{"formula": "SnPb3STeSe2", "sg": "Pmm2, No. 25", "case": "+2% strain applied along the [100] axis", "xc": "optB88-vdW", "V/N [Å3/atom]": 31.9}